First-principles data

1. rhombohedral Li4PaTe8Y3 (R-3m): HSE06 theoretical E_gap 0.00 eV
2. orthorhombic cobalt hydrogencyanamide (CoC2N4H2) (Pnnm): r2SCAN Pugh's ductility index (B/G) 2.24, speed of longitudinal sound waves 4.70 km s⁻¹, shear wave velocity 2.49 km s⁻¹, Debye-averaged speed of sound 2.78 km s⁻¹, Debye temperature T_D 381 K, minimum lattice thermal conductivity 1.1 W/(m K)
3. monoclinic GdO6Pb2Ta (C2/m): r2SCAN formation energy per atom -2.54 eV/atom
4. C32H36FeN4 (P-1): r²SCAN+rVV10 11 component of the elastic stiffness tensor in Voigt notation 22.0 GPa, 12 component of the elastic stiffness tensor in Voigt notation 13.2 GPa, 13 component of the elastic stiffness tensor in Voigt notation 10.5 GPa, 22 component of the elastic stiffness tensor in Voigt notation 17.4 GPa, 23 component of the elastic stiffness tensor in Voigt notation 12.1 GPa, 33 component of the elastic stiffness tensor in Voigt notation 23.9 GPa
5. tetragonal Ac4CdMg3 (P4/mmm): r2SCAN reflectivity for light of wavelength 450 nm 64 %, reflectivity for light of wavelength 550 nm 63 %, reflectivity for light of wavelength 633 nm 63 %, reflectivity for light of wavelength 650 nm 63 %
6. rhombohedral Li2NbO6Ta (R3): GW (G0W0@r²SCAN) theoretical smallest valence-to-conduction band separation at the same k-point 5.55 eV, spectral weight of the quasiparticle peak at the VBM 0.75, renormalisation factor Z at the conduction-band minimum 0.79, theoretical E_g (with SOC) 5.42 eV, theoretical minimum direct band gap with spin-orbit coupling 5.50 eV
7. trigonal Ga2MgRh2Sr (P-3m1): r2SCAN NN Rh–Ga separation 2.52 Å, NN Mg–Rh separation 2.69 Å, NN Sr–Ga separation 3.32 Å
8. SrLaZn2 (P4/mmm): r2SCAN NN La–Zn separation 3.30 Å, NN Sr–Zn separation 3.30 Å
9. K2ScSi4O10F (I4/m): r2SCAN NN Si–O separation 1.58 Å, NN Sc–F separation 2.00 Å, NN K–O separation 2.80 Å
10. orthorhombic Nb2Ru3V (Pmma): r2SCAN reflectivity for light of wavelength 450 nm 62 %, reflectivity for light of wavelength 550 nm 62 %, reflectivity for light of wavelength 633 nm 61 %, reflectivity for light of wavelength 650 nm 62 %
11. TiMnFe (Imma): r2SCAN average QTAIM atomic volume of Ti 11.1 Å3, average QTAIM atomic volume of Mn 14.4 Å3, average QTAIM atomic volume of Fe 14.9 Å3
12. hexagonal Am3Cl3O6Ta (P63/m): r2SCAN saturation magnetization 1.02 T, spin polarization at the Fermi level 100 %